First-principles data

We ran HSE06+D3(BJ) on triclinic C₂₈H₂₄N₂O₄S₄ [P1̄] (1 GPa) (remark: doubtful: the cell isn't fully relaxed) and found that its theoretical band-gap energy is 1.74 eV.
When L12 Ni₃Au is calculated with MACE-MPA-0 (machine-learned potential), the polycrystalline P-wave velocity is 4.738 km/s, the speed of sound (shear waves, polycrystal) is 2.490 km/s and the elastic Debye temperature θD is 355.6 K.